DFT results

We ran r2SCAN+rVV10 with HSE06 band edges on the cubic KZnF₃ (110)/chalcopyrite MgGeAs₂ (110) interface and found that its valence offset (film less substrate) is -4.01 eV and its conduction offset (film less substrate) is 0.856 eV.
We ran r2SCAN+rVV10 with HSE06 band edges on Fm-3m CaO(100) on Pm-3m CsPbF3(100) and found that its valence offset (film less substrate) is -1.05 eV and its conduction offset (film less substrate) is 1.50 eV.
We ran r2SCAN+rVV10 with HSE06 band edges on the cubic SrF₂ (110)/monoclinic Ga₂O₃ (100) interface and found that its valence offset (film less substrate) is -2.08 eV and its conduction offset (film less substrate) is 2.82 eV.
We ran r2SCAN+rVV10 with HSE06 band edges on the cubic Ge (110)/cubic ErNiSb (110) interface, fit 2 (remark: 4f levels left out) and found that its valence offset (film less substrate) is 0.324 eV and its conduction offset (film less substrate) is 0.598 eV.